First-principles data

[PET-MAD-S 1.6 (machine-learned potential)] Ag2BPt6 [Fm-3m, no. 225]: ΔEf = -0.15 eV atom⁻¹
[RPA@r2SCAN] Ir2Ru [P-3m1, no. 164] (remark: doubtful: it includes the strain energy of another functional's geometry): ΔEf = 0.00 eV atom⁻¹
[DFT-HSE06] AgV3 [Cmmm, no. 65] (remark: doubtful: it includes the strain energy of another functional's geometry): ΔEf = 0.15 eV atom⁻¹
[DFT-HSE06] HfN4TiZr2 [Pmm2, no. 25]: ΔEf = -1.74 eV atom⁻¹
[DFT-r2SCAN] Au2InNi [I4/mmm, no. 139]: ΔEf = -0.05 eV atom⁻¹
[AM05] Ni6GeSi2 [P-6]: ΔEf = -0.57 eV atom⁻¹
[DFT-HSE06] HgMg2S2Te [P3m1, no. 156]: ΔEf = -0.99 eV atom⁻¹
[vdW-DF] CaCuPdZn [R3m, no. 160]: ΔEf = -0.48 eV atom⁻¹
[MS2] F6NaTa [Fm-3m, no. 225]: ΔEf = -3.09 eV atom⁻¹
[DFT-r2SCAN] Cr2InGaO6 [Pm]: ΔEf = -2.06 eV atom⁻¹
[DFT-HSE06] LiCuS [F-43m]: ΔEf = -0.88 eV atom⁻¹
[PET-OMAD-S (machine-learned potential)] Ca2H4Pt [I4/mmm, no. 139]: ΔEf = -0.66 eV atom⁻¹
[DFT-r2SCAN] Pt3Ti [I4/mmm, no. 139]: ΔEf = -0.88 eV atom⁻¹
[DFT-HSE06] Ag4CaCdS4 [C2/m, no. 12]: ΔEf = -0.64 eV atom⁻¹
[DFT-r2SCAN] Cu3In [I4/mmm, no. 139]: ΔEf = 0.01 eV atom⁻¹
[MS-PBEl] IO6Sr2Tl [R3, no. 146]: ΔEf = -1.52 eV atom⁻¹